Calculated properties

r²SCAN predicts that a Ca1 Mg1 O6 Sr1 Te1(11-2) slab (space group Pc, monoclinic) has a surface energy per unit area of 1.48 J m⁻². r²SCAN gives B16 Ir1 W15 (space group C2, monoclinic) a magnetic moment of 0.00 μB per atom.